Simulation summary

Mn24Na5O48 (space group P4/m) (element: Na) was studied in r2SCAN, where its average deinsertion voltage V_av (100% of Na removed) equals 2.90 V.

VTi2NaO6 (space group C2/m) (element: Na) was studied in r2SCAN+U, where its average deinsertion voltage V_av (100% of Na removed) equals 2.26 V.